compound & symmetry & theory & shear modulus μ [GPa] & Young's modulus E [GPa] \\
\hline
Ba3GaSb3 & Cmce & r2SCAN+rVV10 & 18 & 46 \\